L12-ordered Fe3Pt, (311) surface, 5.5 Å film
functional: DFT (r2SCAN)
electron work function: 4.34 eV

Ra2AuO3 (space group Immm), (001) surface, 13.4 Å film
functional: hybrid DFT (HSE06)
electron work function: 1.34 eV

L10 CoNi (space group P4/mmm), (110) surface, 6.9 Å film
functional: DFT-PBEsol
electron work function: 4.83 eV

V5Si (space group Cmmm), (100) surface, 8.1 Å film
functional: MVS
electron work function: 5.02 eV

Sn2Se3 (space group R-3m), nanosheet, 3 layers
functional: HSE06+D3(BJ)
electron work function: 5.04 eV

SrTl3 (space group Pm-3m), (111) surface, 16.9 Å film
functional: DFT (r2SCAN)
remark: doubtful: the cells may differ in a second way, such as a distortion that only some of them made, so their differences needn't come from the stated change
electron work function: 3.12 eV

CaIrGaAl (space group R3m), (11-20) surface, 4.3 Å film
functional: hybrid DFT (HSE06)
electron work function: 3.05 eV

Au6InSn3 (space group Cmc2_1), (110) surface, 13.9 Å film
functional: hybrid DFT (HSE06)
electron work function: 4.46 eV

MnCoGa (space group I4mm), (110) surface, 4.2 Å film
functional: DFT-PBEsol
electron work function: 4.83 eV

MnNi2 (space group I4_1/amd), (001) surface, 21.5 Å film
functional: DFT (r2SCAN)
electron work function: 4.63 eV

tetrataenite (FeNi), (110) surface, 3.5 Å film
functional: DFT (r2SCAN)
electron work function: 4.57 eV

MnFe3PtPd (space group Pmm2), (110) surface, 6.4 Å film
functional: DFT (r2SCAN)
electron work function: 4.70 eV

Be2Hf (space group P6/mmm), (11-20) surface, 11.3 Å film
functional: DFT-PBEsol
electron work function: 4.32 eV

ScRh3 (space group Pm-3m), (111) surface, 4.5 Å film
functional: optB88-vdW
remark: doubtful
electron work function: 4.73 eV

V2Pt (space group Fmmm), (001) surface, 5.9 Å film
functional: DFT (LDA)
electron work function: 5.11 eV

RuCoGa2 (space group Fm-3m), (110) surface, 10.3 Å film
functional: HSE12s
electron work function: 4.65 eV

ScVFe2 (space group P4/mmm), (110) surface, 8.2 Å film
functional: DFT-PBEsol
electron work function: 4.11 eV

Sr2Fe2OSe2F2 (space group I4/mmm), (100) surface, 6.0 Å film
functional: HSEsol
remark: doubtful: the result may owe much to the strain of another method's geometry
electron work function: 3.76 eV

HfPtSe3Te (space group C2/m), nanosheet, 2 layers
functional: MS-B86bl
electron work function: 4.50 eV

TaSi2C3 (space group Cmc2_1), (010) surface, 8.5 Å film
functional: DFT-PBEsol
electron work function: 4.31 eV

ScRh4 (space group I4/m), (110) surface, 12.9 Å film
functional: DFT (LDA)
electron work function: 5.12 eV

LaCrAs2 (space group R-3m), (11-20) surface, 4.0 Å film
functional: hybrid DFT (HSE06)
electron work function: 3.80 eV

Hf3Te2 (space group I4/mmm), sheet, 2 layers
functional: DFT (LDA)
electron work function: 4.24 eV

Y2CuAs2, (11-20) thin film, about 8 Å thick (on the ordered crystal's own axes)
functional: N12
electron work function: 3.28 eV

TiCo5 (space group Cmmm), (100) surface, 7.0 Å film
functional: optB88-vdW
remark: doubtful
electron work function: 4.14 eV

Ti3RuZn2, (101) thin film, about 9 Å thick ({310} on the underlying cubic axes)
functional: hybrid DFT (HSE06)
electron work function: 3.78 eV

SrPtZn (space group Pnma), (010) surface, 6.7 Å film
functional: AM05
electron work function: 2.59 eV

Hf6In5Sb (space group Cmmm), (010) surface, 19.8 Å film
functional: DFT-PBEsol
electron work function: 3.91 eV

Sc4IrCoNi2 (space group R-3m), (11-20) surface, 4.4 Å film
functional: DFT-PBEsol
electron work function: 3.46 eV

Ca2AuGa (space group Fm-3m), (110) surface, 7.6 Å film
functional: hybrid DFT (HSE06)
electron work function: 3.31 eV

Ti (space group R-3m), (11-20) surface, 5.8 Å film
functional: HSE12s
electron work function: 3.34 eV
measured: Ti (hcp, P63/mmc): work function 4.33 eV

La5As4S (space group I4/mmm), (110) surface, 12.1 Å film
functional: hybrid DFT (HSE06)
electron work function: 3.05 eV